{"compound": "Mo(Zr) Σ3 (111)/[1-10] symmetric tilt grain boundary, bcc Mo host with Zr at the boundary", "system": "Mo substitutional site, 1.9 Å off the boundary plane, 1 solute/0.69 nm²", "method": "r2SCAN meta-GGA", "remark": "this method missed its lab check", "segregation energy ΔE_seg from a bulk Mo substitutional site (negative if bound) [eV]": -0.59}